Crystal	Symmetry	Case	Functional	Result
BaAuZn2	R3m	-	GGA-PBEsol	DOS within ~0.2 eV of E<sub>F</sub> 0.533 states/eV per atom; ⟨v<sub>F</sub>⟩ 5.665 10⁵ m/s; G<sub>VRH</sub> 16.96 GPa; Young's modulus (Voigt–Reuss–Hill average) 45.61 GPa; C<sub>11</sub> 101.0 GPa; C<sub>12</sub> 46.44 GPa
HfZrCo2Zn	Imm2	+1.5% uniaxial strain along [010]	revTPSS	DOS within ~0.2 eV of E<sub>F</sub> 0.903 states/eV per atom
Cr<sub>6</sub>AlGe	Pm-3	-	r²SCAN	DOS within ~0.2 eV of E<sub>F</sub> 0.715 states/eV per atom
ScZr<sub>2</sub>Ge<sub>6</sub>	P6/mmm	-	HISS	DOS within ~0.2 eV of E<sub>F</sub> 0.442 states/eV per atom